Calculated properties

With r2SCAN+rVV10, we obtain for HfTiNi₂Cu₂In₂ (P4̄m2, #115) a density of states within about 0.4 eV of the Fermi level of 0.450 states/eV per atom.
With LDA, we obtain for CoPdO₃ (R3̄, #148) a density of states within about 0.4 eV of the Fermi level of 0.677 states/eV per atom.
Calculations on Mg₃PtGa₃Ge₂ (P6̄2m, #189) with vdW-DF-C09 yield a density of states within about 0.4 eV of the Fermi level of 0.213 states/eV per atom.
Calculations on Sr₂Ag₄BiSb₃ (P4̄m2, #115) with r²SCAN yield a density of states within about 0.4 eV of the Fermi level of 0.248 states/eV per atom.
With HSE, we obtain for SnGe₃ (C2, #5) a density of states within about 0.4 eV of the Fermi level of 0.023 states/eV per atom.
Calculations on neutral V_N in TiCrN (P4/nmm, #129) (calculated in a cell of 24 atoms) with LDA yield a density of states within about 0.4 eV of the Fermi level of 0.577 states/eV per atom.
Calculations on Ni_Pd in La₂PdAs₂ (P6₃/mmc, #194) (sublattice concentration 1/6) with GGA-PBEsol yield a density of states within about 0.4 eV of the Fermi level of 0.281 states/eV per atom.
With r²SCAN, we obtain for As_S (next to 1 Mn and 2 Nb) in a sheet of NbMn₂S₆ (sublattice concentration 1/18) a density of states within about 0.4 eV of the Fermi level of 0.369 states/eV per atom, a spin polarisation near the Fermi level of -25.43 % and a largest spin moment on one atom of 2.988 μB.
Calculations on Mg₄Co (I4/m, #87) with SOGGA yield a density of states within about 0.4 eV of the Fermi level of 0.569 states/eV per atom.
With HSE12s, we obtain for neutral Se_Te (site 2 of 2) in Pt₅S₅Se₃Te₂ (P3m1, #156) (calculated in a cell of 45 atoms) a density of states within about 0.4 eV of the Fermi level of 0.174 states/eV per atom.
Calculations on a neutral Sn interstitial in TaSn2S4Se2 (P-3m1) (36-atom cell) with rVV10 yield a density of states within about 0.4 eV of the Fermi level of 0.309 states/eV per atom.
With HSE, we obtain for Ti_Y in YSc₄Hf (Amm2, #38) (sublattice concentration 1/6) a density of states within about 0.4 eV of the Fermi level of 1.116 states/eV per atom.
With HSE, we obtain for Co_Ir in Ca₃Ir₂Ge₄ (C2/m, #12) (sublattice concentration 1/8) a density of states within about 0.4 eV of the Fermi level of 0.340 states/eV per atom.
Calculations on Au substituting for Cu in MgYCu4 (F-43m) (1 in 16) with GGA-PBEsol yield a density of states within about 0.4 eV of the Fermi level of 0.459 states/eV per atom.
With AM05, we obtain for CrPt₂Ni (I4̄m2, #119) a density of states within about 0.4 eV of the Fermi level of 1.230 states/eV per atom and a largest spin moment on one atom of 2.230 μB.
Calculations on Ge_Ga in Sc₁₀Ga₃As₃ (P6̄2m, #189) (sublattice concentration 1/6) with GGA-PBEsol yield a density of states within about 0.4 eV of the Fermi level of 0.745 states/eV per atom.